Calculated properties

- TaW3S2Se6 (Pm, #6), iodine at the selenium position (I_Se) (site 5 of 6), 1/12 substitution: TASK N(E) within ~0.4 eV of EF 0.284 states/eV per atom
- Co2Ni3Si10 (Immm, #71): DFT-r2SCAN N(E) within ~0.4 eV of EF 0.149 states/eV per atom